First-principles data

Compound & Functional & Remark & Result \\
\hline
glassy Se$_{0.46}$Si$_{0.28}$Sb$_{0.14}$Ge$_{0.12}$ & r2SCAN with HSE06's shift & a learned potential made the glass; this method failed a lab check: Tauc gap, between like materials & calculated Tauc optical gap 1.291 eV \\
amorphous Ta54Al29Bi9Ti8 oxide & r2SCAN with HSE06's shift & a learned potential made the glass & calculated Tauc optical gap 4.539 eV; index of refraction (n) for 633 nm light 2.011 \\
glassy Hf$_{0.91}$Al$_{0.09}$O$_{x}$ & r2SCAN with HSE06's shift & a learned potential made the glass & calculated Tauc optical gap 5.528 eV; index of refraction (n) for 633 nm light 2.049 \\
amorphous Ge49As11Se31Te9 & r2SCAN with HSE06's shift & a learned potential made the glass; this method failed a lab check: Tauc gap, between like materials & calculated Tauc optical gap 0.511 eV \\
amorphous Al66Ta25Ti9 oxide & r2SCAN with HSE06's shift & a learned potential made the glass & calculated Tauc optical gap 4.391 eV; index of refraction (n) for 633 nm light 1.883 \\
glassy Si$_{0.67}$Ba$_{0.33}$O$_{1.67}$ & r2SCAN with HSE06's shift & a learned potential made the glass & calculated Tauc optical gap 6.129 eV; index of refraction (n) for 633 nm light 1.633 \\
glassy silicon aluminum oxynitride (Si$_{0.71}$Al$_{0.29}$O$_{1.719}$N$_{0.09}$) & r2SCAN with HSE06's shift & a learned potential made the glass & calculated Tauc optical gap 6.462 eV; index of refraction (n) for 633 nm light 1.546 \\
glassy Ge$_{0.46}$Zn$_{0.34}$Ti$_{0.2}$O$_{1.66}$ & r2SCAN with HSE06's shift & a learned potential made the glass & calculated Tauc optical gap 4.370 eV; index of refraction (n) for 633 nm light 1.936 \\
glassy In$_{0.52}$Ga$_{0.34}$W$_{0.14}$O$_{1.71}$ & r2SCAN with HSE06's shift & a learned potential made the glass & calculated Tauc optical gap 3.210 eV; index of refraction (n) for 633 nm light 2.026 \\
amorphous Y29Hf28Al25La18 oxide & r2SCAN with HSE06's shift & a learned potential made the glass & calculated Tauc optical gap 5.572 eV; index of refraction (n) for 633 nm light 1.960 \\
amorphous Si64Mg36 oxynitride with 63% N & r2SCAN with HSE06's shift & a learned potential made the glass & calculated Tauc optical gap 4.703 eV; index of refraction (n) for 633 nm light 1.864 \\
amorphous Sn63Hf19Al10In8 oxide & r2SCAN with HSE06's shift & a learned potential made the glass & calculated Tauc optical gap 3.012 eV; index of refraction (n) for 633 nm light 2.032 \\
glassy Ge$_{0.49}$Se$_{0.29}$Te$_{0.17}$S$_{0.05}$ & r2SCAN with HSE06's shift & a learned potential made the glass; this method failed a lab check: Tauc gap, between like materials & calculated Tauc optical gap 0.540 eV \\
amorphous Si44Se56 & r2SCAN with HSE06's shift & a learned potential made the glass; this method failed a lab check: Tauc gap, between like materials & calculated Tauc optical gap 2.205 eV \\
glassy Al$_{0.38}$La$_{0.38}$Zr$_{0.24}$O$_{1.62}$ & r2SCAN with HSE06's shift & a learned potential made the glass & calculated Tauc optical gap 5.483 eV; index of refraction (n) for 633 nm light 1.961 \\
glassy Ti$_{0.48}$La$_{0.35}$Nb$_{0.17}$O$_{1.91}$ & r2SCAN with HSE06's shift & a learned potential made the glass & calculated Tauc optical gap 4.306 eV; index of refraction (n) for 633 nm light 2.209 \\
amorphous Si72Y28 oxynitride with 60% N & r2SCAN with HSE06's shift & a learned potential made the glass & calculated Tauc optical gap 4.500 eV; index of refraction (n) for 633 nm light 1.960 \\
glassy aluminum silicon oxynitride (Al$_{0.78}$Si$_{0.22}$O$_{1.171}$N$_{0.293}$) & r2SCAN with HSE06's shift & a learned potential made the glass & calculated Tauc optical gap 5.209 eV; index of refraction (n) for 633 nm light 1.730 \\
glassy silicon calcium oxynitride (Si$_{0.81}$Ca$_{0.19}$O$_{0.606}$N$_{0.803}$) & r2SCAN with HSE06's shift & a learned potential made the glass & calculated Tauc optical gap 5.140 eV; index of refraction (n) for 633 nm light 1.824 \\
amorphous Si68Al19Zr13 oxide & r2SCAN with HSE06's shift & a learned potential made the glass & calculated Tauc optical gap 6.070 eV; index of refraction (n) for 633 nm light 1.548 \\
glassy Hf$_{0.31}$Si$_{0.25}$Al$_{0.22}$Y$_{0.22}$O$_{1.78}$ & r2SCAN with HSE06's shift & a learned potential made the glass & calculated Tauc optical gap 5.907 eV; index of refraction (n) for 633 nm light 1.849 \\
amorphous Hf51Mg26Lu23 oxide & r2SCAN with HSE06's shift & a learned potential made the glass & calculated Tauc optical gap 5.558 eV; index of refraction (n) for 633 nm light 1.981 \\
glassy Al$_{0.78}$Ta$_{0.15}$La$_{0.07}$O$_{x}$ & r2SCAN with HSE06's shift & a learned potential made the glass & calculated Tauc optical gap 5.349 eV; index of refraction (n) for 633 nm light 1.800 \\
amorphous Si62Al38 oxide & r2SCAN with HSE06's shift & a learned potential made the glass & calculated Tauc optical gap 6.589 eV; index of refraction (n) for 633 nm light 1.504 \\